Calculated properties

formula & symmetry & method & remark & result \\
\hline
Al₄Co₆CuRu & I4mm & DFT-r2SCAN & doubtful: it relaxed to a cell whose proportions differ from the given one's by over 8% & DOS within ~0.4 eV of E_F 0.700 states/eV per atom; electron spin polarization in an energy window around E_F -49.59 %; Hill-averaged shear modulus G_H 72.38 GPa; VRH Young's modulus 188.2 GPa; ω_max(Γ) of the simulation cell 357.9 1/cm; maximum spin magnetic moment on a single atom 1.712 μB \\
Au₂Fe₂La₃ & C2/m & DFT-HSE06 & - & calculated VBM–CBM gap 0.00 eV \\